Simulation summary

TaIrTe4 (tantalum iridium telluride), 2D slab; LAK; ionization potential 4.41 eV
MgCaC4 (No. 8), (010) slab, film thickness 7.4 Å; HSE06@PBE; electron affinity 2.71 eV